compound, symmetry, method, result
orthorhombic Ti4RuIr3, Fmmm, r²SCAN, CIELAB lightness 78; CIELAB red-green coordinate a* -2; CIELAB b* -3; chroma (C*ab) 3
monoclinic La4RuSe3, P2/c, r²SCAN+rVV10, average Bader volume per La atom 23.3 Å3; average Bader volume per Ru atom 32.4 Å3; average Bader volume per Se atom 33.8 Å3